Task: estimate the DFT (LDA) result for Cu5Nb [Cmmm] (remark: doubtful: it includes the strain energy of another functional's geometry).
Answer: heat of formation 0.13 eV/atom

Task: estimate the DFT-r2SCAN result for Cu2BaTe2 [P-3m1].
Answer: mh* (harmonic average over directions) 0.249 m_e

Q: What does PET-OMat-S+D3(BJ) (machine-learned potential) give for Ga2IClBr4 [P1]?
A: The heat of formation is -1.03 eV/atom.

Task: estimate the DFT-PBEsol result for CsIBr6 [R-3m] (remark: doubtful: two programs disagree under PBEsol).
Answer: average high-frequency dielectric constant 8.182 and mean long-wavelength refractive index 2.860

Task: estimate the DFT-PBEsol result for Zn2Hg2MgSe5 [I-4m2] (remark: without LO-TO splitting).
Answer: top zone-centre optical mode 310 cm⁻¹

Q: What does HSE03 give for LuCuSSe [P3m1]?
A: The calculated lowest direct band-gap energy E_dir is 2.573 eV.

Q: What does DFT-HSE06 give for NiFe5 [P4/mmm] (remark: not the ground state)?
A: The mean atomic volume is 12.4 Å³ per atom.

Q: What does TM give for CoN [F-43m] (-4.5% [110] uniaxial strain)?
A: The D(E) averaged from about 0.2 eV below to about 0.2 eV above EF is 0.729 states/eV per atom, the mean Fermi speed is 4.750 10⁵ m/s, the elastic strain energy is 8.122 meV per atom and the tension-positive uniaxial stress is -6.135 GPa.

Q: What does HSE12s+SOC give for AuCu2Zn [Pmmm]?
A: The calculated electronic band gap is 0.00 eV.

Q: What does DFT-HSE06 give for Ag2Mg2In2TeSe5 [P1]?
A: The calculated electronic band gap is 1.21 eV.

Task: estimate the DFT-PBEsol result for Al3Ga2P2Sb3 [R3m] (at a pressure of 1.5 GPa).
Answer: calculated lowest direct band-gap energy E_dir 0.388 eV

Q: What does DFT-PBEsol give for MoLaN3 [Pmc21] (remark: doubtful: it relaxed to a cell whose proportions differ from the given one's by over 8%)?
A: The mean atomic volume is 12.8 Å³ per atom.